Computed values

| compound | symmetry | functional | result |
|---|---|---|---|
| K2YbHgF6 | C2 | r²SCAN | DOS at EF with SOC 0.27 per eV per atom |
| CrNi15Sb4 | P4/mmm, #123 | r²SCAN | DOS at EF with SOC 0.75 per eV per atom |
| HfNb15 | Pm-3m | r²SCAN | DOS at EF with SOC 1.47 per eV per atom; spin-orbit-corrected cohesive energy E_coh 6.31 eV per atom |
| Ta4AuGaC2 | P-6m2 | r²SCAN | DOS at EF with SOC 0.35 per eV per atom |